{"compound": "CdMgTe2", "space_group": "P3m1", "method": "HSE06@PBE", "theoretical band-gap energy [eV]": 2.11}
{"compound": "GeZrO4", "space_group": "Cmmm", "method": "GW (G0W0 from PBE)", "theoretical Eg (direct) [eV]": 2.645}
{"compound": "β-quartz GeO2", "space_group": "P6_222", "system": "P = 6 GPa", "method": "LDA", "dilatation ΔV/V [%]": -6.784}
{"compound": "Nb2S3Se", "space_group": "P3m1", "method": "LDA", "DOS near EF (about ±0.2 eV) [states/eV per atom]": 0.885}